DFT results

hexagonal KTe (11-20) (space group P63/mmc, No. 194), 11.1 Å thick layer by PBEsol -> surface energy 0.23 J m-2
cubic Te (311) (space group Pm-3m, No. 221), 9.5 Å thick layer by r²SCAN -> surface energy 0.21 J m-2
tetragonal Ga2NiRhSr (100) (space group I-4m2, No. 119), 4.1 Å thick layer by PBEsol -> surface energy 1.23 J m-2
monoclinic O4TaZr (001) (space group P21/c, No. 14), 7.9 Å thick layer by PBEsol -> surface energy 1.42 J m-2
tetragonal NiPd2 (100) (space group I4/mmm, No. 139), 6.8 Å thick layer by LDA (remark: doubtful: it includes the strain energy of another functional's geometry) -> surface energy 2.30 J m-2
Al4PAs2Sb (space group I-42m), (100) surface, 8.6 Å film by HSE06 -> surface energy 1.16 J m-2
tetragonal Cu2TaZn3 (110) (space group P4/mmm, No. 123), 8.0 Å thick layer by PBEsol -> surface energy 1.81 J m-2
tetragonal Al4Ir5W (110) (space group P4/mmm, No. 123), 4.1 Å thick layer by HSE06 (remark: doubtful: it includes the strain energy of another functional's geometry) -> surface energy 2.73 J m-2
rhombohedral AsGaInN (11-20) (space group R3m, No. 160), 3.7 Å thick layer by r²SCAN -> surface energy 0.27 J m-2
trigonal Al6CuNiPt2 (11-20) (space group P3m1, No. 156), 4.1 Å thick layer by r²SCAN -> surface energy 1.57 J m-2
orthorhombic CNNb2 (100) (space group Imm2, No. 44), 4.5 Å thick layer by r²SCAN -> surface energy 2.92 J m-2
trigonal NiRu (11-20) (space group P3m1, No. 156), 3.9 Å thick layer by r²SCAN -> surface energy 2.71 J m-2
MgCu5 (space group C2/m), (100) surface, 3.9 Å film by PET-OMAD-S (machine-learned potential) -> surface energy 1.90 J m-2
cubic NV3Zn2 (001) (space group P4132, No. 213), 8.1 Å thick layer by PET-OMAD-S (machine-learned potential) -> surface energy 2.74 J m-2
tetragonal RuTa8 (110) (space group I4/mmm, No. 139), 20.7 Å thick layer by r²SCAN+SOC (remark: doubtful: it includes the strain energy of another functional's geometry) -> surface energy 2.76 J m-2
MgNiN (space group P4/mmm), (110) surface, 6.6 Å film by r²SCAN (remark: doubtful) -> surface energy 0.90 J m-2
tetragonal C3Ta2W (001) (space group I4/mmm, No. 139), 13.2 Å thick layer by LDA (remark: doubtful: it includes the strain energy of another functional's geometry) -> surface energy 1.71 J m-2
orthorhombic OsTe2 (010) (space group Pnnm, No. 58), 16.0 Å thick layer by HSE06 (remark: doubtful: it includes the strain energy of another functional's geometry) -> surface energy 1.24 J m-2
tetragonal Pb5SSe3Te (100) (space group I4mm, No. 107), 6.5 Å thick layer by HSE06 -> surface energy 0.38 J m-2
double perovskite MnNiO6Sc2 (010), 5.3 Å thick layer by r²SCAN (remark: not the ground state) -> surface energy 1.68 J m-2
orthorhombic Br3CaCs (100) (space group Cmcm, No. 63), 6.4 Å thick layer by PBEsol -> surface energy 0.30 J m-2
PtCu2 (space group P-3m1), (10-10) surface, 9.2 Å film by MEAM (force field) -> surface energy 1.64 J m-2
monoclinic Ag8Au2In (001) (space group C2/m, No. 12), 12.5 Å thick layer by SevenNet-0 (machine-learned potential) -> surface energy 0.88 J m-2
ScAu8Ga2 (space group C2/m), (001) surface, 6.5 Å film by HSE06 (remark: doubtful: it includes the strain energy of another functional's geometry) -> surface energy 0.80 J m-2